First-principles data

## Ni (100) [Fm-3m] on a BaSrTi2O6 (110) [I4mm] [perovskite (100)] substrate
r2SCAN+rVV10 results
shortest distance across: 1.93 Å
interface dipole: 0.739 eV

## AuZn (100) [Pm-3m] on an AuSn (10-11) [P6_3/mmc] substrate
r2SCAN+rVV10 results
work of separation: 2.29 J/m²
shortest distance across: 2.60 Å
contact potential: -0.365 eV

## Fm-3m Cu(111) on P-3m1 SrMg2Sb2(10-11)
r2SCAN+rVV10 with HSE06 band edges results
remark: this method failed a lab check: a barrier's change between two metals on one substrate
electron barrier: 0.440 eV
hole barrier: 0.854 eV

## Ni (111)–rutile-type SiO2 (110) interface
r2SCAN+rVV10 with HSE06 band edges results
electron barrier: 4.79 eV
measured: Ni on SiO2 (amorphous): Schottky barrier for electrons 3.7 eV (film, zero oxide field, internal photoemission)

## CoSi2 deposited on Ge (100)
r2SCAN with HSE06 band edges results
electron barrier: 0.648 eV
hole barrier: 0.00491 eV

## Lu2Ti2O7 (100) [Fd-3m]/SnTe (100) [Fm-3m]
r2SCAN+rVV10 with HSE06 band edges results
valence offset (film less substrate): -4.08 eV
conduction offset (film less substrate): -0.0641 eV

## K2SnCl6 (100) [Fm-3m] on a CaO2 (001) [I4/mmm] substrate
r2SCAN+rVV10 results
work of separation: 0.187 J/m²
shortest distance across: 2.77 Å
interface dipole: 0.0286 eV

## In0.1875Ga0.8125As/In0.125Al0.6875Ga0.1875As heterojunction on Al0.875Ga0.125As(001)
HSE06+SOC results
electron barrier from the first layer into the second: 0.461 eV
hole barrier from the first layer into the second: 0.403 eV
calculated first layer's gap: 1.03 eV
calculated second layer's gap: 1.89 eV

## NaCl (100) [Fm-3m]/YScO3 (001) [Pnma], fit 2
r2SCAN+rVV10 with HSE06 band edges results
valence offset (film less substrate): -2.07 eV
conduction offset (film less substrate): -1.69 eV

## TiN (100) [Fm-3m] on a BaCu2O2 (001) [I4_1/amd] substrate
r2SCAN+rVV10 results
remark: this method failed a lab check: work of separation
work of separation: 1.40 J/m²

## BiOCl (001) [P4/nmm] on a Ge (100) [Fd-3m] substrate, fit 3
r2SCAN+rVV10 results
work of separation: 0.437 J/m²
shortest distance across: 2.53 Å
interface dipole: 0.378 eV

## P42/nmc ZrO2(001) on P63mc CdSe(10-10), fit 2
r2SCAN+rVV10 with HSE06 band edges results
valence offset (film less substrate): -2.63 eV
conduction offset (film less substrate): 1.60 eV

## I4/mmm Sr2ZnN2(110) on P-62m SrAs(10-10)
r2SCAN+rVV10 results
work of separation: 0.972 J/m²
shortest distance across: 2.59 Å
interface dipole: -0.284 eV

## AlInAs2 (112) [P-4m2] [zincblende (110)]/InSb (110) [F-43m]
r2SCAN+rVV10 with HSE06 band edges results
valence offset (film less substrate): -0.398 eV
conduction offset (film less substrate): 0.912 eV

## Au (110) [Fm-3m] on an AgAlSe2 (101) [I-42d] substrate
r2SCAN+rVV10 results
shortest distance across: 2.52 Å
interface dipole: 0.00814 eV

## CaAs2P (P-1)
r2SCAN meta-GGA results
volume: 22 Å³ per atom

## single-layer ZrS2 supported on Nb (100)
r2SCAN+rVV10 with HSE06 band edges results
remark: the sheet didn't stay whole; this method failed a lab check: a barrier's change between two contacts, against spectra
electron barrier: 0.617 eV
hole barrier: 1.37 eV

## YCuO2 (10-10) [P6_3/mmc] on a NaErS2 (0001) [R-3m] substrate
r2SCAN+rVV10 results
work of separation: 0.376 J/m²
shortest distance across: 2.23 Å
interface dipole: 0.598 eV

## Fm-3m Au(111) on Pnma SrCO3(100), fit 2
r2SCAN+rVV10 results
shortest distance across: 2.64 Å
interface dipole: 0.528 eV

## PtSn (10-10) [P6_3/mmc] contact to La2O3 (110) [Ia-3]
r2SCAN+rVV10 with HSE06 band edges results
remark: this method failed a lab check: a barrier's change between two metals on one substrate
electron barrier: 1.61 eV
hole barrier: 3.30 eV

## Pt (110) [Fm-3m] contact to CuInS2 (110) [I-42d]
r2SCAN+rVV10 with HSE06 band edges results
remark: this method failed a lab check: a barrier's change between two metals on one substrate
electron barrier: 0.123 eV
hole barrier: 1.07 eV

## NaHF2 (01-12) [R-3m]/SnO2 (100) [P4_2/mnm]
r2SCAN+rVV10 with HSE06 band edges results
valence offset (film less substrate): -3.83 eV
conduction offset (film less substrate): 2.73 eV

## Ru2Si (001) [Pnma] on a NdS (100) [Fm-3m] substrate
r2SCAN+rVV10 results
work of separation: 2.19 J/m²
shortest distance across: 2.35 Å
contact potential: 2.26 eV

## Yb3Si5 (10-10) [P-62m] on a TaN (100) [Fm-3m] substrate
r2SCAN+rVV10 results
work of separation: 1.99 J/m²
shortest distance across: 2.66 Å
contact potential: 1.19 eV

## Pt (111)–polar orthorhombic hafnia-type ZrO2 (110) interface
r2SCAN+rVV10 results
remark: this method failed a lab check: a work of adhesion's change between two substrates
work of separation: 1.63 J/m²
work of adhesion (at most twice the metal's surface energy): 1.63 J/m²
contact angle: 103 degrees

## Ni2As (Cmc2_1)
r2SCAN meta-GGA results
net magnetic moment: 0.0 μB per atom

## MgO (100) [Fm-3m] on a CaHBr (001) [P4/nmm] substrate
r2SCAN+rVV10 results
work of separation: 0.253 J/m²
shortest distance across: 3.21 Å
interface dipole: -0.160 eV

## ZrNBr on GaS
r2SCAN+rVV10 results
binding energy: 13.1 meV/Å²
spacing: 3.54 Å
interface dipole: -0.0298 eV

## Pt (111) [Fm-3m] on a V2GaC (0001) [P6_3/mmc] substrate, fit 2
r2SCAN+rVV10 results
work of separation: 5.97 J/m²
shortest distance across: 2.35 Å
contact potential: 0.967 eV

## KrF2 (101) [I4/mmm]/KNdS2 (10-14) [R-3m]
r2SCAN+rVV10 with HSE06 band edges results
remark: 4f levels left out
valence offset (film less substrate): -2.38 eV
conduction offset (film less substrate): -0.809 eV

## R-3m YOF(0001) on Imma Ca3GeO(110)
r2SCAN+rVV10 with HSE06 band edges results
valence offset (film less substrate): -5.49 eV
conduction offset (film less substrate): 0.556 eV

## Y3Ge4 (001) [Cmcm] on a SrIn2P2 (0001) [P6_3/mmc] substrate
r2SCAN+rVV10 results
shortest distance across: 2.68 Å
interface dipole: -1.14 eV